Computed values

Calculations on Ti2MnIr (P4/mmm) with r2SCAN yield a 400–700 nm absorption cross section per volume of a sphere in water in the small-particle limit of 7.7 μm²/μm³ and a 700–1350 nm absorption cross section per volume of a sphere in water in the small-particle limit of 2.5 μm²/μm³.

With r2SCAN, we obtain for Ag2Rh3Sr8 (Cmmm) a V_zz(Ag) of -0.32 ×10²¹ V/m² and a (V_xx − V_yy)/V_zz at the Ag site of 0.28.

With r2SCAN, we obtain for TaMgB4 (P6/mmm) an average volume per atom of 9 Å³/atom.

Calculations on MnZr2Si2 (P4/mbm) with r2SCAN yield a free-carrier plasma energy without interband screening of 2.79 eV, a lowest bare plasma energy over all polarisations of 2.40 eV, a position of the lowest plasmon resonance of 17.90 eV, a percentage of solar radiation absorbed by an opaque slab of 48 %, a visible light transmission (VLT) through a 10 nm film of 27 % and a spectral width of the hyperbolic regime of 0.00 eV.

Calculations on C12H12Dy2N2O16 (P-1) with r²SCAN+rVV10 (remark: 4f levels left out) yield a formation energy relative to the convex hull of 122 meV per atom and a theoretical density of 2.97 g/cc.

With r²SCAN+rVV10, we obtain for RbSH (P2_1/m) a single-crystal elastic constant C44 of 1.9 GPa, a single-crystal elastic constant C55 of 4.5 GPa, a single-crystal elastic constant C66 of 18.0 GPa, a single-crystal elastic constant C15 of -0.2 GPa, a single-crystal elastic constant C25 of -1.2 GPa and a single-crystal elastic constant C35 of -5.2 GPa.

Calculations on IrSrSbO6 (P-31c) with r2SCAN yield a per-atom electron population of the occupied O(2p) states of 5.0 and a DOS-weighted average of E − E_VBM over occupied O 2p states of -3.87 eV.

Calculations on Pd6ZrMg5 (Immm) with r2SCAN yield an average volume per atom of 16 Å³/atom.

With r²SCAN+rVV10, we obtain for Tl4SnTe3 (I4/mcm) a bulk elastic modulus of 34 GPa.

Calculations on La5Si2 (C2/c) with r2SCAN yield a resistivity–mean free path product along the worst axis of 40.5 ×10⁻¹⁶ Ω m² and a degree of transport spin polarisation of 12 %.

Calculations on PaMnBa2S5 (Cmc2_1) with r²SCAN+rVV10 yield a magnetic moment per atom of 0.0 Bohr magnetons per atom.

Calculations on Y2Zn4Ga3Al (P-4m2) with r2SCAN yield a lightness in the CIE L*a*b* color space of 80, a colour parameter a* of -1, a CIELAB b* (+ yellow, − blue) of 1 and a C* of 2.